When a neutral O interstitial defect (O_i) in SrPt3Si2 (P63/mmc) (36 atoms per supercell, pure elements as reference) is calculated with PBEsol, the formation energy E_f is -3.3 eV.